Simulation summary

Formula, Space group, Case, Theory, Remark, Result
tetragonal Rh5GaP, P4/mmm, -, DFT-PBEsol, without LO-TO splitting, highest optical phonon frequency at Γ 361 cm⁻¹
PbMg4S3Se2, Imm2, on the lattice of PbCd4S3Se2, DFT-r2SCAN, -, harmonic average of the effective mass of holes over crystal directions 2.674 m_0
tetragonal MgZn3Te4, P-4m2, -, PET-OMat-S (machine-learned potential), -, Voigt–Reuss–Hill shear modulus 17.45 GPa; E_VRH 45.69 GPa; elastic stiffness c11 68.58 GPa; elastic stiffness c12 17.98 GPa; elastic stiffness c13 32.25 GPa; elastic stiffness c33 56.40 GPa
rhombohedral Pb3HgSe2Te2, R-3m, -, LAK, -, calculated energy gap 0.50 eV